Computed values

We ran r²SCAN on Ag$_2$Pb (Fm$\bar{3}$m, no. 225) and found that its enthalpy of formation is 0.29 eV per atom. We ran GGA-PBEsol on Ba2RuNbO6 (Fm-3m) (remark: doubtful: it includes the strain energy of another functional's geometry) and found that its enthalpy of formation is -2.50 eV per atom. We ran MACE-MPA-0 (machine-learned potential) on L21 Ru$_2$FeSn and found that its enthalpy of formation is 0.00 eV per atom. When Li$_2$WO$_3$ (C2/c, no. 15) is calculated with GGA-PBEsol (remark: doubtful: it includes the strain energy of another functional's geometry), the enthalpy of formation is -2.05 eV per atom.